compound	symmetry	system	theory	remark	result
Sr2AlNbO6	Fm-3m	+3% biaxial strain in the (111) plane, other dimensions held	PET-OMAD-S (machine-learned potential)	-	strain-induced change in total energy 25.71 meV/atom; average of the two in-plane principal stresses (tension taken as positive) 10.99 GPa
orthorhombic HgF2	Pnma, no. 62	ε_[100] = +1%, uniaxial	DFT (PBEsol)	-	strain-induced change in total energy 0.227 meV/atom; uniaxial normal stress (compression negative) 0.546 GPa
YGa	Cmcm	-	HSE03	-	N(E) within ~0.2 eV of EF 0.684 states/eV per atom; Fermi-surface average of vF 3.045 10⁵ m/s
tetragonal CdHgSnSiBi4	I-4, no. 82	-	MS0	doubtful: it includes the strain energy of another functional's geometry	ΔHf 0.17 eV per atom